Simulation summary

Formula, Space group, Theory, Result, observed
CdGeP₂ chalcopyrite, -, r2SCAN, ρ 4.56 g/cm3; formation energy with respect to competing phases -17 meV/atom, density = 4.48 g/cm³ (chalcopyrite)
HfO₂, Pbcn, r2SCAN, ρ 9.51 g/cm3; formation energy with respect to competing phases 27 meV/atom; cohesive energy of the solid 7.79 eV atom⁻¹, "HfO2 (monoclinic, P21/c): cohesive energy = 7.81 eV per atom (atomization enthalpy at 298 K, thermochemical cycle); HfO2 (tetragonal, P42/nmc): density = 10010 kg/m³"
TlSeCl, P2, r2SCAN+rVV10, ρ 6.25 g/cm3; cohesive energy of the solid 2.90 eV atom⁻¹, -
La₃Ge₂Cl₃, C2/m, r2SCAN+rVV10, ρ 5.45 g/cm3; formation energy with respect to competing phases 56 meV/atom; cohesive energy of the solid 4.98 eV atom⁻¹; D(E_F) 0.31 per eV per atom, -
ZnF₃, R-3c, r2SCAN, ρ 4.26 g/cm3; formation energy with respect to competing phases 100 meV/atom; D(E_F) 0.27 per eV per atom, -
La₃CaSb₂, I4mm, r2SCAN, ρ 5.94 g/cm3; formation energy with respect to competing phases 39 meV/atom; cohesive energy of the solid 4.20 eV atom⁻¹; D(E_F) 0.89 per eV per atom, -
InOHF₂, Pnma, r2SCAN+rVV10, ρ 4.96 g/cm3; formation energy with respect to competing phases -5 meV/atom; cohesive energy of the solid 4.10 eV atom⁻¹, -
LuBeF5, Pnma, r2SCAN, ρ 5.31 g/cm3; formation energy with respect to competing phases 28 meV/atom; cohesive energy of the solid 5.77 eV atom⁻¹, -